Calculated properties

r2SCAN+rVV10 predicts that Al2TeS2 [I41md] has a G-modulus of 24 GPa and a tensile modulus of 58 GPa.
r2SCAN+rVV10 gives tetragonal Sn3AgBa [#107] an elongation of the equilibrium crystal habit of 1.1, a flatness of the equilibrium crystal habit of 1, a percentage of total facet area from the dominant form in the equilibrium morphology of 45 %, a Wulff-averaged surface energy of 0.69 J/m^2, a formation energy E_f of 5 nm NPs of -0.321 eV atom⁻¹ and a sphericity Ψ of the equilibrium particle shape of 0.96.
r²SCAN gives B11 AuTi a contribution of {001} to the surface area of the equilibrium crystal shape (ECS) of 17.9 %.
r²SCAN predicts that the (0001) surface of Zr2SnC MAX phase [P63/mmc] has a surface formation energy of 1.9 J/m^2.
the study of adsorption in HSE06 (starting from r2SCAN's structures) gives the tetragonal GaHg3Mg4 (110) surface [#123] a hybrid-DFT (HSE06) adsorption energy for *Cl of -1.526 eV.
r2SCAN+rVV10 predicts that tetragonal Ca2Sr2As2O [#139] has a K0 of 59 GPa.
PBEsol against the same structure relaxed again gives rhombohedral ZrHfN2 [#166] (compare: structure) a PBEsol total energy minus that of the lower structure in the attempt's report of 28 meV/atom.
r2SCAN+rVV10 gives NaPb31Se32 [Pm-3m] a formation energy per atom of -0.7 eV atom⁻¹.
r²SCAN predicts that trigonal Sn18Hf36SbP17 [#164] has an average volume per atom of 21 Å³ per atom.
r²SCAN predicts that rhombohedral Ta4K2O11 [#167] has a ρ of 7.71 g cm⁻³, an energy above the convex hull of competing phases of -16 meV/atom and a cohesive energy per atom of 6.83 eV atom⁻¹.
PBEsol predicts that Co2ZnSi [P4/mmm] has a ρ of 8.13 g cm⁻³, an energy above the convex hull of competing phases of -14 meV/atom and a density of states at the Fermi level of 0.53 per eV per atom.
r2SCAN+rVV10 gives tetragonal BeCdSe2 [#122] a magnetic moment per atom of 0.0 μB per atom.
r²SCAN predicts that tetragonal Al2GaMn [#139] has a formation energy per atom of -0.2 eV atom⁻¹.
HSE06 gives tetragonal InHgCuTe3 [#122] an average volume per atom of 32 Å³ per atom.
r²SCAN predicts that the half-Heusler PtHoSb (100) surface (remark: may be polar) has a surface formation energy of 1.3 J/m^2.
r2SCAN+rVV10 predicts that monoclinic GdNa3Br6 [#14] has an average volume per atom of 29 Å³ per atom.
r²SCAN gives Gd24InGa7O48 [Cm] a formation energy per atom of -3.3 eV atom⁻¹.
RPBE predicts that the (001) surface of Ni4B3 [C2/c] (no spin) has a surface formation energy of 1.7 J/m^2.
the study of adsorption in HSE06 (starting from r2SCAN+rVV10's structures) gives the monoclinic Cd2CaTe3 (010) surface [#9] a hybrid-DFT (HSE06) adsorption energy for *S of 0.19 eV.
HSE06 predicts that cubic HfSi53 [#216] has a formation energy per atom of 0.0 eV atom⁻¹.
RPBE against the same mixture relaxed again gives monoclinic SbTeSe4 [#10] (compare: mixture) a ΔE_RPBE vs. competing-phase mixture of 69 meV/atom.
r²SCAN gives orthorhombic InRhCa [#62] a ρ of 6.55 g cm⁻³, an energy above the convex hull of competing phases of -13 meV/atom, a cohesive energy per atom of 3.92 eV atom⁻¹ and a density of states at the Fermi level of 0.51 per eV per atom.
r²SCAN gives Y27GeB53 [P-6m2] a ρ of 5.08 g cm⁻³, an energy above the convex hull of competing phases of 21 meV/atom, a cohesive energy per atom of 6.10 eV atom⁻¹ and a density of states at the Fermi level of 0.29 per eV per atom.
r²SCAN gives Nb3W5 [R-3m] a K0 of 264 GPa.